When monoclinic Ga5O7 [Pc] is calculated with r2SCAN, the elastic shear modulus is 56 GPa and the Young modulus is 148 GPa.